* cubic perovskite CaNbO3 (space group Pm-3m): DFT-PBEsol B0 192 GPa
* VCu₃ (space group Fm3̄m, cubic): DFT-HSE06 B0 158 GPa
* Sc5PdGa4 (space group P4/mmm): DFT-r2SCAN B0 89 GPa
* BaCaBi (space group P4/nmm, tetragonal): DFT-r2SCAN B0 25 GPa
* Cd2SeTe (space group P-4m2): DFT (LDA) B0 50 GPa
* Ga₄Al₃P₄As₃ (space group Imm2, orthorhombic): DFT-PBEsol B0 79 GPa
* Cd₄Zn₄Se₇Te (space group Pmm2, orthorhombic): Stillinger-Weber (force field) B0 60 GPa
* Ni₂AuAgIn₄ (space group P2/m, monoclinic): DFT-PBEsol B0 94 GPa
* Sr₂CuGe (space group R3m, rhombohedral): DFT-PBEsol (remark: doubtful: differences from other cells or methods may come from unequal k-meshes, smearings or other settings) B0 22 GPa
* AlGeS₃ (space group P3̄1m, trigonal), lattice fixed to that of InGeS₃: PET-OMAD-S+D3(BJ) (machine-learned potential) (remark: doubtful: a control may not isolate what it is meant to, or may not be quite as described) B0 25 GPa
* Pt₅Ag (space group P6̄2m, hexagonal): EAM (force field) B0 256 GPa
* TaW₂ (space group P6₃/mmc, hexagonal): DFT-r2SCAN B0 268 GPa